Computed values

Calculations on the (110) CoNiZn2 surface [No. 225] (4.0 Å slab) with DFT (r2SCAN) (remark: doubtful: it includes the strain energy of another functional's geometry) yield a surface energy σ of 1.45 J m⁻².
With DFT-LDA, we obtain for the (101) Ag2Cu3 surface [No. 139] (8.2 Å slab) (remark: doubtful: it includes the strain energy of another functional's geometry) a surface energy σ of 1.66 J m⁻².
Calculations on the (100) AuSnSrZn2 surface [No. 107] (6.7 Å slab) with DFT (r2SCAN) yield a surface energy σ of 0.86 J m⁻².
With r²SCAN+D3(BJ)-ATM, we obtain for the (11-20) CN3Nb2Zr2 surface [No. 160] (6.4 Å slab) a surface energy σ of 3.01 J m⁻².
Calculations on the (110) Cu2SSe2Sn surface [No. 36] (5.9 Å slab) with PET-OMat-S (machine-learned potential) yield a surface energy σ of 0.29 J m⁻².
With DFT (r2SCAN), we obtain for the (001) Ga2Ti surface [No. 141] (12.1 Å slab) a surface energy σ of 1.37 J m⁻².
Calculations on the (100) Ba2OP2Sr2 surface [No. 139] (7.2 Å slab) with DFT-LDA yield a surface energy σ of 0.94 J m⁻².
Calculations on the (101) Ag4MgPd5 surface [No. 123] (12.3 Å slab) with hybrid DFT (HSE06) (remark: doubtful: it includes the strain energy of another functional's geometry) yield a surface energy σ of 1.29 J m⁻².
With DFT (r2SCAN), we obtain for the (11-20) Cd2RaSb2 surface [No. 164] (12.0 Å slab) a surface energy σ of 0.44 J m⁻².
Calculations on the (11-20) In2Ni6SbSn surface [No. 187] (8.3 Å slab) with MS1 (remark: doubtful: it includes the strain energy of another functional's geometry) yield a surface energy σ of 1.25 J m⁻².
With DFT-LDA, we obtain for the (101) surface of Zr4NiGa [P4/mcc] (4.1 Å film) (remark: doubtful: it includes the strain energy of another functional's geometry) a surface energy σ of 1.95 J m⁻².
Calculations on the (100) surface of RhCu [I41/amd] (11.1 Å film) with hybrid DFT (HSE06) (remark: doubtful: it includes the strain energy of another functional's geometry) yield a surface energy σ of 1.92 J m⁻².